First-principles data

HSE06 + one-dimensional multiphonon theory gives Zn_{Si}-As_{Si} in diamond cubic Si (total magnetic moment 1 μB for q = 0 and 0 μB for q = -1) (remark: the carrier changes its orbital on the way; from an extrapolated curve; other routes probably dominate; such values missed their lab check badly, and real capture can be far faster) an electron capture cross-section σ_n at 300 K via direct multiphonon emission, defect charge q = 0 before capture of 4.1e-23 cm², an electron capture cross-section σ_n at 450 K via direct multiphonon emission, defect charge q = 0 before capture of 2.1e-21 cm², a direct multiphonon rate coefficient for electron capture at T = 300 K into the defect with initial charge q = 0 of 8.5e-16 cm³/s and an E_σ for electron capture near 300 K, initial charge state q = 0 of 0.25 eV.

DD-r2SCAN + one-dimensional multiphonon theory with HSE06 coupling gives Ge on Si's site next to interstitial H in alpha-quartz SiO2 in P3221 (net spin 1 μB at charge 0 and 0 μB at charge -1) (remark: it has rearranged away from the named sites; one charge is never the lowest (negative U); such values missed their lab check badly, and real capture can be far faster) an electron capture cross-section σ_n at 300 K via direct multiphonon emission, defect charge q = 0 before capture of 7.9e-23 cm².

HISS + one-dimensional multiphonon theory with HSE06 coupling gives Oᵢ-O_{N} in β-Si₃N₄ (3-coordinate N site, mean N–Si bond length 1.73 Å, spin-only moments 1 μB (charge 0) and 0 μB (charge -1)) (remark: from an extrapolated curve; near or past the s-wave limit, so it only shows fast capture; such values missed their lab check badly, and real capture can be far faster) a direct multiphonon-emission cross section for valence-band hole capture at 300 K, q = -1 of 2.9e-13 cm².

HISS + one-dimensional multiphonon theory with HSE06 coupling predicts that N_{O}-Li_{Zn} in indium gallium zinc oxide (InGaZnO₄) in #10 (cation-ordered structure, O site coordinated by 2 Ga + 2 Zn, average distance 2.03 Å, total magnetic moment 2 μB for q = +2 and 1 μB for q = +1, metastable configuration for q = +2) (remark: one charge is never the lowest (negative U); such values missed their lab check badly, and real capture can be far faster) has a direct multiphonon-emission cross section for valence-band hole capture at 300 K, q = +1 of 2.9e-18 cm².

HSE06 + one-dimensional multiphonon theory gives As on Zr's site in monoclinic ZrO2 in P21/c (net spin 1 μB at charge 0 and 0 μB at charge -1) (remark: one charge is never the lowest (negative U); depends on where the coupling is taken; such values missed their lab check badly, and real capture can be far faster) an electron capture cross-section σ_n at 300 K via direct multiphonon emission, defect charge q = 0 before capture of 1.2e-24 cm², an electron capture cross-section σ_n at 450 K via direct multiphonon emission, defect charge q = 0 before capture of 1.9e-23 cm² and a direct multiphonon rate coefficient for electron capture at T = 300 K into the defect with initial charge q = 0 of 8.3e-18 cm³/s.

HISS + one-dimensional multiphonon theory with HSE06 coupling predicts that the point defect Sb_{N} in wurtzite AlN (total magnetic moment 2 μB for q = +2 and 1 μB for q = +1) (remark: the spin is unsure; from an extrapolated curve; other routes probably dominate; such values missed their lab check badly, and real capture can be far faster) has a direct multiphonon-emission cross section for valence-band hole capture at 300 K, q = +1 of 5e-24 cm².

DD-r2SCAN + one-dimensional multiphonon theory with HSE06 coupling predicts that the point defect Se_{O} in monoclinic Ga₂O₃ (O site type: 4 × Ga at mean 2.01 Å, spin polarization 0 μB at q = +4 and 1 μB at q = +3, metastable minimum used for q = +3) (remark: it has rearranged away from the named sites; one charge is never the lowest (negative U); an unsure charge correction; from an extrapolated curve; other routes probably dominate; such values missed their lab check badly, and real capture can be far faster) has an electron capture cross-section σ_n at 300 K via direct multiphonon emission, defect charge q = +4 before capture of 1.8e-16 cm².

HISS + one-dimensional multiphonon theory with HSE06 coupling gives Hᵢ-Sn_{Hf} in monoclinic HfO₂ (net spin moment: 1 μB for charge 0, 0 μB for charge -1, metastable defect configuration for charge 0) (remark: one charge is never the lowest (negative U); it has rearranged away from the named sites; one vibration describes it poorly; such values missed their lab check badly, and real capture can be far faster) an electron capture cross-section σ_n at 300 K via direct multiphonon emission, defect charge q = 0 before capture of 2.1e-18 cm².

DD-r2SCAN + one-dimensional multiphonon theory with HSE06 coupling predicts that the point defect Se_{O} in bixbyite In₂O₃ in #206 (total magnetic moment 0 μB for q = +2 and 1 μB for q = +1) (remark: one charge is never the lowest (negative U); from an extrapolated curve; other routes probably dominate; such values missed their lab check badly, and real capture can be far faster) has an electron capture cross-section σ_n at 300 K via direct multiphonon emission, defect charge q = +2 before capture of 7.7e-17 cm².

DD-r2SCAN + one-dimensional multiphonon theory with HSE06 coupling gives V_{O}-La_{Al} in sapphire (Al₂O₃) (total magnetic moment 0 μB for q = 0 and 1 μB for q = -1) (remark: such values missed their lab check badly, and real capture can be far faster) an electron capture cross-section σ_n at 300 K via direct multiphonon emission, defect charge q = 0 before capture of 1.2e-17 cm².

HISS + one-dimensional multiphonon theory with HSE06 coupling gives V_{C}-P_{Si} in 4H-SiC in #186 (quasi-cubic (k) C and Si sites, total magnetic moment 0 μ_B for q = +1 and 1 μ_B for q = 0, metastable configuration for q = +1) (remark: the carrier changes its orbital on the way; from an extrapolated curve; other routes probably dominate; such values missed their lab check badly, and real capture can be far faster) an electron capture cross-section σ_n at 300 K via direct multiphonon emission, defect charge q = +1 before capture of 1.4e-17 cm².

DD-r2SCAN + one-dimensional multiphonon theory with HSE06 coupling gives the point defect Ru_{Ti} in antiferrodistortive SrTiO₃ (total magnetic moment 2 μB for q = +2 and 3 μB for q = +1) (remark: a lower electronic state was found; the carrier changes its orbital on the way; depends on the cell's size; may include a distortion of the host itself; from an extrapolated curve; such values missed their lab check badly, and real capture can be far faster) a direct multiphonon-emission cross section for valence-band hole capture at 300 K, q = +1 of 1.4e-16 cm².